{"formula": "La3HgO", "sg": "Imma", "xc": "Meep, on r2SCAN", "wire-grid polarisation extinction ratio for 365 nm light [dB]": 14.7, "transmission of the wire grid at 365 nm [%]": 60}